rhombohedral RbLiPb2Cl6 [R3, no. 146]
functional: r²SCAN+rVV10
VB1–VB2 splitting: 0.99 eV

Rh2O3(II)-type Ga2O3
functional: r²SCAN shifted to the HSE06 gap
refractive index in the long-wavelength limit: 1.96
high-frequency dielectric constant: 3.85
589 nm refractive index: 1.99
birefringence in the long-wavelength limit: 0.011
double refraction for 589 nm light: 0.011
ν_d: 44
experiment: Ga2O3 (C2/m): electronic permittivity 3.7 (square of refractive index); Ga2O3 (β, C2/m): refractive index 1.89